Relaxed structures from a DFT study of these cases:
- a 2-atom Nb cluster on bare TiC(100)
- a single Nb adatom on bare TiC(100)
- a 3-atom Nb cluster on bare TiC(100)
- a 4-atom Nb cluster on bare TiC(100)
- a 5-atom Nb cluster on bare TiC(100)
- a 6-atom Nb cluster on bare TiC(100)

They can include metastable forms and reference structures, such as a clean host or a free molecule. Learned potentials proposed many of the starting structures, and made any amorphous part.

A slab (C52Nb5Ti52), relaxed in PBEsol with the first 52 atoms held:
109
Lattice="11.0156 0 0 0 11.0156 0 0 0 25" pbc="T T F"
C 0 0 2
Ti 2.118 0.424 2
C 4.237 0.847 2
Ti 6.355 1.271 2
C 8.474 1.695 2
Ti 10.592 2.118 2
C 1.695 2.542 2
Ti 3.813 2.966 2
C 5.932 3.389 2
Ti 8.05 3.813 2
C 10.168 4.237 2
Ti 1.271 4.66 2
C 3.389 5.084 2
Ti 5.508 5.508 2
C 7.626 5.932 2
Ti 9.745 6.355 2
C 0.847 6.779 2
Ti 2.966 7.202 2
C 5.084 7.626 2
Ti 7.202 8.05 2
C 9.321 8.474 2
Ti 0.424 8.897 2
C 2.542 9.321 2
Ti 4.66 9.745 2
C 6.779 10.168 2
Ti 8.897 10.592 2
Ti 0 0 4.16
C 2.118 0.424 4.16
Ti 4.237 0.847 4.16
C 6.355 1.271 4.16
Ti 8.474 1.695 4.16
C 10.592 2.118 4.16
Ti 1.695 2.542 4.16
C 3.813 2.966 4.16
Ti 5.932 3.389 4.16
C 8.05 3.813 4.16
Ti 10.168 4.237 4.16
C 1.271 4.66 4.16
Ti 3.389 5.084 4.16
C 5.508 5.508 4.16
Ti 7.626 5.932 4.16
C 9.745 6.355 4.16
Ti 0.847 6.779 4.16
C 2.966 7.202 4.16
Ti 5.084 7.626 4.16
C 7.202 8.05 4.16
Ti 9.321 8.474 4.16
C 0.424 8.897 4.16
Ti 2.542 9.321 4.16
C 4.66 9.745 4.16
Ti 6.779 10.168 4.16
C 8.897 10.592 4.16
Ti 2.116 0.417 6.268
C 4.23 0.837 6.303
Ti 6.354 1.274 6.279
C 8.484 1.688 6.303
Ti 10.588 2.111 6.263
C 1.691 2.539 6.299
Ti 3.816 2.966 6.279
C 5.932 3.389 6.301
Ti 8.047 3.812 6.279
C 10.171 4.24 6.299
Ti 1.275 4.668 6.263
C 3.379 5.091 6.303
Ti 5.509 5.505 6.279
C 7.633 5.942 6.303
Ti 9.747 6.362 6.268
C 0.846 6.78 6.301
Ti 2.959 7.205 6.268
C 5.081 7.629 6.299
Ti 7.21 8.046 6.263
C 9.322 8.475 6.301
Ti 0.424 8.897 6.271
C 2.541 9.32 6.301
Ti 4.652 9.748 6.263
C 6.782 10.165 6.299
Ti 8.904 10.59 6.268
C 0.001 11.014 6.301
Ti 1.641 2.526 8.334
Ti 10.222 4.253 8.334
Ti 5.068 7.68 8.334
Ti 6.795 10.114 8.334
Ti 4.185 0.775 8.379
Ti 8.546 1.643 8.379
Ti 5.931 3.389 8.381
Ti 3.317 5.136 8.379
Ti 7.678 6.003 8.379
Ti 0.836 6.798 8.359
Ti 9.34 8.485 8.358
Ti 2.522 9.31 8.359
Ti 0.011 10.996 8.359
C 2.106 0.412 8.493
C 6.355 1.267 8.47
C 10.602 2.115 8.487
C 3.809 2.966 8.47
C 8.054 3.813 8.47
C 1.261 4.664 8.487
C 5.508 5.511 8.47
C 9.757 6.367 8.493
C 2.954 7.215 8.493
C 7.206 8.06 8.487
C 0.424 8.897 8.472
C 4.657 9.734 8.487
C 8.909 10.579 8.493
Nb 6.37 1.204 10.425
Nb 3.747 2.951 10.425
Nb 8.116 3.827 10.425
Nb 5.494 5.574 10.425
Nb 5.931 3.389 11.485

A slab (C52Nb6Ti52, net moment 1.1 μB), relaxed in r2SCAN+rVV10 with the first 52 atoms held:
110
Lattice="11.0156 0 0 0 11.0156 0 0 0 25" pbc="T T F"
C 0 0 2
Ti 2.118 0.424 2
C 4.237 0.847 2
Ti 6.355 1.271 2
C 8.474 1.695 2
Ti 10.592 2.118 2
C 1.695 2.542 2
Ti 3.813 2.966 2
C 5.932 3.389 2
Ti 8.05 3.813 2
C 10.168 4.237 2
Ti 1.271 4.66 2
C 3.389 5.084 2
Ti 5.508 5.508 2
C 7.626 5.932 2
Ti 9.745 6.355 2
C 0.847 6.779 2
Ti 2.966 7.202 2
C 5.084 7.626 2
Ti 7.202 8.05 2
C 9.321 8.474 2
Ti 0.424 8.897 2
C 2.542 9.321 2
Ti 4.66 9.745 2
C 6.779 10.168 2
Ti 8.897 10.592 2
Ti 0 0 4.16
C 2.118 0.424 4.16
Ti 4.237 0.847 4.16
C 6.355 1.271 4.16
Ti 8.474 1.695 4.16
C 10.592 2.118 4.16
Ti 1.695 2.542 4.16
C 3.813 2.966 4.16
Ti 5.932 3.389 4.16
C 8.05 3.813 4.16
Ti 10.168 4.237 4.16
C 1.271 4.66 4.16
Ti 3.389 5.084 4.16
C 5.508 5.508 4.16
Ti 7.626 5.932 4.16
C 9.745 6.355 4.16
Ti 0.847 6.779 4.16
C 2.966 7.202 4.16
Ti 5.084 7.626 4.16
C 7.202 8.05 4.16
Ti 9.321 8.474 4.16
C 0.424 8.897 4.16
Ti 2.542 9.321 4.16
C 4.66 9.745 4.16
Ti 6.779 10.168 4.16
C 8.897 10.592 4.16
Ti 2.115 0.416 6.296
C 4.237 0.847 6.328
Ti 6.358 1.279 6.296
C 8.47 1.698 6.29
Ti 10.596 2.131 6.301
C 1.704 2.559 6.328
Ti 3.817 2.977 6.284
C 5.934 3.398 6.329
Ti 8.049 3.814 6.295
C 10.166 4.243 6.344
Ti 1.277 4.668 6.285
C 3.39 5.088 6.321
Ti 5.511 5.506 6.291
C 7.627 5.924 6.341
Ti 9.745 6.355 6.3
C 0.846 6.786 6.341
Ti 2.963 7.204 6.291
C 5.084 7.623 6.321
Ti 7.196 8.043 6.285
C 9.323 8.467 6.344
Ti 0.424 8.896 6.295
C 2.54 9.312 6.329
Ti 4.656 9.733 6.284
C 6.77 10.152 6.328
Ti 8.893 10.579 6.301
C 0.004 11.013 6.29
Ti 11.014 0.004 8.324
Ti 8.475 1.691 8.325
Ti 4.237 0.847 8.372
Ti 1.737 2.61 8.403
Ti 5.901 3.44 8.425
Ti 10.195 4.287 8.426
Ti 3.396 5.106 8.392
Ti 7.615 5.949 8.41
Ti 0.858 6.761 8.41
Ti 5.077 7.604 8.392
Ti 9.295 8.423 8.426
Ti 2.573 9.271 8.425
Ti 6.736 10.1 8.403
C 2.146 0.431 8.492
C 6.327 1.263 8.492
C 10.63 2.125 8.523
C 3.821 2.996 8.512
C 1.274 4.688 8.51
C 5.502 5.518 8.509
C 9.745 6.355 8.506
C 2.971 7.193 8.509
C 7.199 8.022 8.51
C 4.653 9.714 8.512
C 8.86 10.585 8.523
C 8.067 3.81 8.674
C 0.406 8.9 8.674
Nb 2.059 0.3 10.514
Nb 6.415 1.395 10.514
Nb 10.636 1.773 10.563
Nb 8.854 10.937 10.563
Nb 8.145 3.014 10.684
Nb 0.328 9.697 10.684

A slab (C52Nb6Ti52, net moment 0.7 μB), relaxed in r2SCAN+rVV10 with the first 52 atoms held:
110
Lattice="11.0156 0 0 0 11.0156 0 0 0 25" pbc="T T F"
C 0 0 2
Ti 2.118 0.424 2
C 4.237 0.847 2
Ti 6.355 1.271 2
C 8.474 1.695 2
Ti 10.592 2.118 2
C 1.695 2.542 2
Ti 3.813 2.966 2
C 5.932 3.389 2
Ti 8.05 3.813 2
C 10.168 4.237 2
Ti 1.271 4.66 2
C 3.389 5.084 2
Ti 5.508 5.508 2
C 7.626 5.932 2
Ti 9.745 6.355 2
C 0.847 6.779 2
Ti 2.966 7.202 2
C 5.084 7.626 2
Ti 7.202 8.05 2
C 9.321 8.474 2
Ti 0.424 8.897 2
C 2.542 9.321 2
Ti 4.66 9.745 2
C 6.779 10.168 2
Ti 8.897 10.592 2
Ti 0 0 4.16
C 2.118 0.424 4.16
Ti 4.237 0.847 4.16
C 6.355 1.271 4.16
Ti 8.474 1.695 4.16
C 10.592 2.118 4.16
Ti 1.695 2.542 4.16
C 3.813 2.966 4.16
Ti 5.932 3.389 4.16
C 8.05 3.813 4.16
Ti 10.168 4.237 4.16
C 1.271 4.66 4.16
Ti 3.389 5.084 4.16
C 5.508 5.508 4.16
Ti 7.626 5.932 4.16
C 9.745 6.355 4.16
Ti 0.847 6.779 4.16
C 2.966 7.202 4.16
Ti 5.084 7.626 4.16
C 7.202 8.05 4.16
Ti 9.321 8.474 4.16
C 0.424 8.897 4.16
Ti 2.542 9.321 4.16
C 4.66 9.745 4.16
Ti 6.779 10.168 4.16
C 8.897 10.592 4.16
Ti 2.125 0.419 6.272
C 4.226 0.845 6.33
Ti 6.337 1.264 6.27
C 8.471 1.683 6.287
Ti 10.592 2.105 6.305
C 1.7 2.536 6.285
Ti 3.823 2.97 6.262
C 5.928 3.393 6.314
Ti 8.06 3.824 6.306
Ti 1.258 4.667 6.306
C 3.395 5.097 6.319
Ti 5.515 5.522 6.277
C 7.623 5.937 6.337
Ti 9.747 6.338 6.318
C 0.85 6.782 6.335
Ti 2.97 7.209 6.286
C 5.085 7.632 6.329
Ti 7.203 8.057 6.299
Ti 0.429 8.884 6.285
C 2.546 9.329 6.34
Ti 4.654 9.748 6.299
C 6.783 10.171 6.34
Ti 8.889 10.59 6.271
C 0.002 11 6.317
C 10.171 4.222 6.352
C 9.314 8.473 6.351
Ti 8.352 1.675 8.317
Ti 1.804 2.568 8.312
Ti 4.241 0.849 8.414
Ti 5.873 3.388 8.363
Ti 3.449 5.117 8.368
Ti 7.565 5.964 8.421
Ti 0.896 6.817 8.416
Ti 5.082 7.649 8.401
Ti 9.305 8.502 8.417
Ti 2.564 9.319 8.425
Ti 6.751 10.172 8.421
Ti 0.026 10.906 8.361
C 6.305 1.271 8.504
C 3.842 2.988 8.489
C 8.039 3.797 8.526
Ti 10.188 4.134 8.474
C 1.293 4.648 8.524
C 5.505 5.521 8.519
C 2.975 7.222 8.531
C 7.192 8.057 8.53
C 0.436 8.87 8.5
C 4.663 9.751 8.518
C 9.746 6.358 8.583
C 2.092 0.443 8.699
C 10.611 2.01 8.666
C 8.91 10.612 8.696
Nb 9.568 1.2 10.465
Nb 0.873 1.665 10.469
Nb 8.002 3.749 10.55
Nb 1.341 4.623 10.551
Nb 9.783 6.172 10.574
Nb 10.241 3.887 11.568

A slab (C52Nb6Ti52, net moment 0.7 μB), relaxed in RPBE with the first 52 atoms held:
110
Lattice="11.0156 0 0 0 11.0156 0 0 0 25" pbc="T T F"
C 0 0 2
Ti 2.118 0.424 2
C 4.237 0.847 2
Ti 6.355 1.271 2
C 8.474 1.695 2
Ti 10.592 2.118 2
C 1.695 2.542 2
Ti 3.813 2.966 2
C 5.932 3.389 2
Ti 8.05 3.813 2
C 10.168 4.237 2
Ti 1.271 4.66 2
C 3.389 5.084 2
Ti 5.508 5.508 2
C 7.626 5.932 2
Ti 9.745 6.355 2
C 0.847 6.779 2
Ti 2.966 7.202 2
C 5.084 7.626 2
Ti 7.202 8.05 2
C 9.321 8.474 2
Ti 0.424 8.897 2
C 2.542 9.321 2
Ti 4.66 9.745 2
C 6.779 10.168 2
Ti 8.897 10.592 2
Ti 0 0 4.16
C 2.118 0.424 4.16
Ti 4.237 0.847 4.16
C 6.355 1.271 4.16
Ti 8.474 1.695 4.16
C 10.592 2.118 4.16
Ti 1.695 2.542 4.16
C 3.813 2.966 4.16
Ti 5.932 3.389 4.16
C 8.05 3.813 4.16
Ti 10.168 4.237 4.16
C 1.271 4.66 4.16
Ti 3.389 5.084 4.16
C 5.508 5.508 4.16
Ti 7.626 5.932 4.16
C 9.745 6.355 4.16
Ti 0.847 6.779 4.16
C 2.966 7.202 4.16
Ti 5.084 7.626 4.16
C 7.202 8.05 4.16
Ti 9.321 8.474 4.16
C 0.424 8.897 4.16
Ti 2.542 9.321 4.16
C 4.66 9.745 4.16
Ti 6.779 10.168 4.16
C 8.897 10.592 4.16
Ti 2.115 0.416 6.328
Ti 6.358 1.278 6.328
C 8.471 1.698 6.322
Ti 10.596 2.131 6.331
Ti 3.817 2.977 6.311
Ti 8.05 3.814 6.317
Ti 1.277 4.668 6.312
C 3.389 5.088 6.346
Ti 5.512 5.505 6.319
Ti 9.745 6.355 6.329
Ti 2.962 7.205 6.319
C 5.084 7.622 6.346
Ti 7.196 8.042 6.312
Ti 0.424 8.896 6.317
Ti 4.656 9.733 6.311
Ti 8.894 10.58 6.331
C 0.003 11.012 6.322
C 4.237 0.847 6.357
C 1.703 2.558 6.355
C 5.935 3.397 6.359
C 10.166 4.243 6.374
C 7.627 5.923 6.368
C 0.846 6.787 6.368
C 9.323 8.467 6.374
C 2.539 9.313 6.359
C 6.77 10.152 6.355
Ti 11.013 0.003 8.385
Ti 4.237 0.847 8.428
Ti 8.476 1.692 8.385
Ti 3.397 5.106 8.441
Ti 5.077 7.605 8.441
Ti 1.739 2.611 8.457
Ti 5.902 3.436 8.485
Ti 10.197 4.287 8.482
Ti 7.615 5.947 8.464
Ti 0.858 6.763 8.464
Ti 9.293 8.424 8.482
Ti 2.571 9.275 8.485
Ti 6.735 10.1 8.457
C 2.144 0.431 8.553
C 6.329 1.263 8.553
C 10.631 2.124 8.59
C 3.82 3.001 8.577
C 1.274 4.692 8.58
C 5.502 5.517 8.576
C 9.745 6.355 8.571
C 2.972 7.193 8.576
C 7.199 8.019 8.58
C 4.654 9.71 8.577
C 8.858 10.586 8.589
C 8.068 3.811 8.771
C 0.406 8.899 8.771
Nb 2.083 0.327 10.593
Nb 6.39 1.367 10.593
Nb 10.646 1.776 10.645
Nb 8.843 10.935 10.645
Nb 8.131 3.017 10.787
Nb 0.342 9.695 10.787

A slab (C52Nb6Ti52), relaxed in PBEsol with the first 52 atoms held:
110
Lattice="11.0156 0 0 0 11.0156 0 0 0 25" pbc="T T F"
C 0 0 2
Ti 2.118 0.424 2
C 4.237 0.847 2
Ti 6.355 1.271 2
C 8.474 1.695 2
Ti 10.592 2.118 2
C 1.695 2.542 2
Ti 3.813 2.966 2
C 5.932 3.389 2
Ti 8.05 3.813 2
C 10.168 4.237 2
Ti 1.271 4.66 2
C 3.389 5.084 2
Ti 5.508 5.508 2
C 7.626 5.932 2
Ti 9.745 6.355 2
C 0.847 6.779 2
Ti 2.966 7.202 2
C 5.084 7.626 2
Ti 7.202 8.05 2
C 9.321 8.474 2
Ti 0.424 8.897 2
C 2.542 9.321 2
Ti 4.66 9.745 2
C 6.779 10.168 2
Ti 8.897 10.592 2
Ti 0 0 4.16
C 2.118 0.424 4.16
Ti 4.237 0.847 4.16
C 6.355 1.271 4.16
Ti 8.474 1.695 4.16
C 10.592 2.118 4.16
Ti 1.695 2.542 4.16
C 3.813 2.966 4.16
Ti 5.932 3.389 4.16
C 8.05 3.813 4.16
Ti 10.168 4.237 4.16
C 1.271 4.66 4.16
Ti 3.389 5.084 4.16
C 5.508 5.508 4.16
Ti 7.626 5.932 4.16
C 9.745 6.355 4.16
Ti 0.847 6.779 4.16
C 2.966 7.202 4.16
Ti 5.084 7.626 4.16
C 7.202 8.05 4.16
Ti 9.321 8.474 4.16
C 0.424 8.897 4.16
Ti 2.542 9.321 4.16
C 4.66 9.745 4.16
Ti 6.779 10.168 4.16
C 8.897 10.592 4.16
Ti 2.117 0.418 6.275
C 4.237 0.847 6.306
Ti 6.356 1.277 6.275
C 8.471 1.697 6.258
Ti 10.597 2.132 6.279
C 1.705 2.559 6.302
Ti 3.818 2.977 6.267
C 5.934 3.397 6.307
Ti 8.05 3.813 6.282
C 10.168 4.245 6.319
Ti 1.278 4.669 6.267
C 3.39 5.088 6.296
Ti 5.511 5.505 6.274
C 7.627 5.924 6.315
Ti 9.745 6.355 6.281
C 0.846 6.786 6.315
Ti 2.962 7.205 6.274
C 5.083 7.622 6.296
Ti 7.196 8.042 6.267
C 9.322 8.465 6.319
Ti 0.423 8.897 6.282
C 2.54 9.313 6.307
Ti 4.656 9.733 6.267
C 6.768 10.151 6.301
Ti 8.892 10.578 6.279
C 0.003 11.014 6.258
Ti 11.008 0.005 8.281
Ti 4.237 0.847 8.345
Ti 8.481 1.69 8.281
C 2.14 0.434 8.438
C 6.334 1.26 8.438
Ti 1.737 2.61 8.365
Ti 5.904 3.433 8.391
Ti 10.197 4.286 8.388
Ti 3.397 5.105 8.351
Ti 7.615 5.946 8.371
Ti 0.858 6.764 8.371
Ti 5.077 7.606 8.351
Ti 9.292 8.425 8.388
Ti 2.57 9.277 8.391
Ti 6.737 10.101 8.365
C 10.631 2.123 8.468
C 3.82 3.001 8.475
C 1.275 4.691 8.473
C 5.502 5.516 8.473
C 9.745 6.355 8.47
C 2.971 7.195 8.473
C 7.199 8.019 8.473
C 4.653 9.71 8.475
C 8.858 10.588 8.468
C 8.07 3.808 8.631
C 0.403 8.902 8.631
Nb 2.041 0.338 10.441
Nb 6.432 1.357 10.441
Nb 10.637 1.772 10.493
Nb 8.852 10.938 10.492
Nb 8.165 2.993 10.61
Nb 0.309 9.717 10.61

A slab (C52Nb6Ti52), relaxed in RPBE with the first 52 atoms held:
110
Lattice="11.0156 0 0 0 11.0156 0 0 0 25" pbc="T T F"
C 0 0 2
Ti 2.118 0.424 2
C 4.237 0.847 2
Ti 6.355 1.271 2
C 8.474 1.695 2
Ti 10.592 2.118 2
C 1.695 2.542 2
Ti 3.813 2.966 2
C 5.932 3.389 2
Ti 8.05 3.813 2
C 10.168 4.237 2
Ti 1.271 4.66 2
C 3.389 5.084 2
Ti 5.508 5.508 2
C 7.626 5.932 2
Ti 9.745 6.355 2
C 0.847 6.779 2
Ti 2.966 7.202 2
C 5.084 7.626 2
Ti 7.202 8.05 2
C 9.321 8.474 2
Ti 0.424 8.897 2
C 2.542 9.321 2
Ti 4.66 9.745 2
C 6.779 10.168 2
Ti 8.897 10.592 2
Ti 0 0 4.16
C 2.118 0.424 4.16
Ti 4.237 0.847 4.16
C 6.355 1.271 4.16
Ti 8.474 1.695 4.16
C 10.592 2.118 4.16
Ti 1.695 2.542 4.16
C 3.813 2.966 4.16
Ti 5.932 3.389 4.16
C 8.05 3.813 4.16
Ti 10.168 4.237 4.16
C 1.271 4.66 4.16
Ti 3.389 5.084 4.16
C 5.508 5.508 4.16
Ti 7.626 5.932 4.16
C 9.745 6.355 4.16
Ti 0.847 6.779 4.16
C 2.966 7.202 4.16
Ti 5.084 7.626 4.16
C 7.202 8.05 4.16
Ti 9.321 8.474 4.16
C 0.424 8.897 4.16
Ti 2.542 9.321 4.16
C 4.66 9.745 4.16
Ti 6.779 10.168 4.16
C 8.897 10.592 4.16
Ti 2.124 0.419 6.296
Ti 6.339 1.265 6.298
C 8.472 1.684 6.315
Ti 10.592 2.103 6.324
C 1.698 2.535 6.314
Ti 3.822 2.969 6.29
C 5.929 3.393 6.341
Ti 8.059 3.822 6.337
Ti 1.259 4.665 6.336
C 3.394 5.096 6.346
Ti 5.514 5.521 6.304
Ti 9.747 6.342 6.345
Ti 2.97 7.209 6.313
Ti 7.204 8.057 6.327
Ti 0.428 8.884 6.315
Ti 4.655 9.748 6.326
Ti 8.89 10.589 6.297
C 0.001 11.001 6.348
C 4.226 0.846 6.357
C 10.171 4.223 6.381
C 7.624 5.937 6.369
C 0.849 6.781 6.367
C 5.084 7.633 6.354
C 9.315 8.472 6.381
C 2.546 9.329 6.367
C 6.784 10.171 6.368
Ti 8.362 1.677 8.374
Ti 1.793 2.567 8.369
Ti 5.875 3.389 8.415
Ti 3.447 5.117 8.421
Ti 0.026 10.903 8.421
Ti 4.239 0.851 8.467
Ti 10.186 4.144 8.524
Ti 7.565 5.964 8.476
Ti 0.897 6.815 8.471
Ti 5.082 7.65 8.45
Ti 9.305 8.498 8.477
Ti 2.565 9.32 8.477
Ti 6.753 10.173 8.474
C 6.306 1.272 8.573
C 3.84 2.987 8.555
C 8.042 3.797 8.597
C 1.29 4.645 8.594
C 5.504 5.523 8.586
C 2.976 7.223 8.601
C 7.191 8.056 8.597
C 0.437 8.868 8.563
C 4.664 9.751 8.586
C 9.747 6.354 8.677
C 2.094 0.44 8.792
C 10.612 2.006 8.779
C 8.91 10.608 8.791
Nb 9.55 1.159 10.562
Nb 0.903 1.635 10.564
Nb 8 3.702 10.642
Nb 1.363 4.585 10.642
Nb 9.796 6.103 10.682
Nb 10.258 3.812 11.716

A slab (C52Nb6Ti52), relaxed in PBEsol with the first 52 atoms held:
110
Lattice="11.0156 0 0 0 11.0156 0 0 0 25" pbc="T T F"
C 0 0 2
Ti 2.118 0.424 2
C 4.237 0.847 2
Ti 6.355 1.271 2
C 8.474 1.695 2
Ti 10.592 2.118 2
C 1.695 2.542 2
Ti 3.813 2.966 2
C 5.932 3.389 2
Ti 8.05 3.813 2
C 10.168 4.237 2
Ti 1.271 4.66 2
C 3.389 5.084 2
Ti 5.508 5.508 2
C 7.626 5.932 2
Ti 9.745 6.355 2
C 0.847 6.779 2
Ti 2.966 7.202 2
C 5.084 7.626 2
Ti 7.202 8.05 2
C 9.321 8.474 2
Ti 0.424 8.897 2
C 2.542 9.321 2
Ti 4.66 9.745 2
C 6.779 10.168 2
Ti 8.897 10.592 2
Ti 0 0 4.16
C 2.118 0.424 4.16
Ti 4.237 0.847 4.16
C 6.355 1.271 4.16
Ti 8.474 1.695 4.16
C 10.592 2.118 4.16
Ti 1.695 2.542 4.16
C 3.813 2.966 4.16
Ti 5.932 3.389 4.16
C 8.05 3.813 4.16
Ti 10.168 4.237 4.16
C 1.271 4.66 4.16
Ti 3.389 5.084 4.16
C 5.508 5.508 4.16
Ti 7.626 5.932 4.16
C 9.745 6.355 4.16
Ti 0.847 6.779 4.16
C 2.966 7.202 4.16
Ti 5.084 7.626 4.16
C 7.202 8.05 4.16
Ti 9.321 8.474 4.16
C 0.424 8.897 4.16
Ti 2.542 9.321 4.16
C 4.66 9.745 4.16
Ti 6.779 10.168 4.16
C 8.897 10.592 4.16
Ti 3.825 2.97 6.246
Ti 2.125 0.419 6.261
C 4.226 0.847 6.306
Ti 6.335 1.265 6.253
C 8.47 1.683 6.257
Ti 10.592 2.101 6.285
C 1.701 2.536 6.256
C 5.928 3.393 6.29
Ti 8.057 3.822 6.284
C 10.171 4.222 6.32
Ti 1.262 4.666 6.283
C 3.396 5.096 6.294
Ti 5.514 5.522 6.261
C 7.622 5.938 6.312
Ti 9.746 6.343 6.294
C 0.851 6.782 6.31
Ti 2.971 7.209 6.269
C 5.085 7.633 6.303
Ti 7.203 8.057 6.281
C 9.315 8.471 6.326
Ti 0.429 8.881 6.266
C 2.546 9.328 6.314
Ti 4.654 9.748 6.28
C 6.782 10.171 6.315
Ti 8.888 10.588 6.261
C 0.002 10.998 6.291
Ti 8.351 1.679 8.276
Ti 1.802 2.573 8.27
Ti 5.876 3.391 8.328
Ti 3.447 5.116 8.333
Ti 0.026 10.899 8.322
Ti 4.238 0.852 8.373
Ti 10.189 4.134 8.415
Ti 7.567 5.963 8.38
Ti 0.897 6.812 8.376
Ti 5.082 7.649 8.358
Ti 9.306 8.496 8.383
Ti 2.563 9.319 8.381
Ti 6.752 10.175 8.379
C 6.302 1.272 8.47
C 3.843 2.991 8.457
C 8.043 3.799 8.469
C 1.289 4.647 8.465
C 5.505 5.524 8.481
C 9.748 6.348 8.54
C 2.976 7.223 8.492
C 7.192 8.057 8.492
C 0.437 8.866 8.464
C 4.662 9.752 8.48
C 10.613 2.002 8.629
C 2.089 0.444 8.658
C 8.911 10.613 8.658
Nb 9.563 1.192 10.392
Nb 0.883 1.658 10.395
Nb 8.019 3.71 10.48
Nb 1.344 4.582 10.479
Nb 9.796 6.109 10.516
Nb 10.254 3.828 11.497
